Simulation summary

Task: estimate the DFT (PBEsol) result for the band of the O-H stretch of hydrogen-bonded OH bonded to Ge (the higher in wavenumber of 2 such; one mode per cell) at the reacting site after the step Ge-O-H* + Hf(NMe2)4 → Ge-O-Hf(NMe2)3* + HNMe2 (earlier: GeCl4 binds at O-H and loses Cl as HCl, then H2O replaces the grafted group's Cl with OH, releasing HCl (three times)) on α-cristobalite SiO2(101) with 4.9 single silanols per nm² (1.6 nm² cell) (remark: the product may have lower forms).
Answer: bond length averaged over the stretching bonds 1.006 Å

Task: estimate the r2SCAN+rVV10 result for the band of the N-H stretch of weakly hydrogen-bonded NH bonded to two Si (one mode per cell) at the reacting site after the step Ru(chd)(CO)3 → Ru(chd)(CO)2* + CO (chd = 1,3-cyclohexadiene) on β-Si3N4(0001) with 6.0 NH2 and 6.0 NH per nm² (1.5 nm² cell) (remark: the product may have lower forms).
Answer: bond length averaged over the stretching bonds 1.017 Å, Cartesian force constant of the bonded pair projected onto the bond axis 39.6 eV/Å² and H···N hydrogen-bond length 2.38 Å

Q: What does rev-vdW-DF2 give for the band of the Si-Ge stretch of GeH2 bonded to C and Si (mixed with the motion of the slab's own bonds; rock of GeH2 bonded to C and Si; one mode per cell) at the reacting site after the step GeH3CH3(g) → GeH2CH3* + H* (at the two atoms of one dimer (bare Si and bare Si)) on clean Si(001)-2×1 (2.4 nm² cell) (remark: the product may have lower forms)?
A: The bond length averaged over the stretching bonds is 2.396 Å.